BEEF-vdW on rescaled rev-vdW-DF2 geometries predicts that Cl/Mo(100) (1.3 × 10¹⁴ Cl atoms/cm², lowest-energy position) (remark: the same calculation in rev-vdW-DF2 missed its lab check on pure metals) has an adsorption energy (Cl taken from gaseous HCl minus ½ H2, negative if exothermic) of -2.17 eV.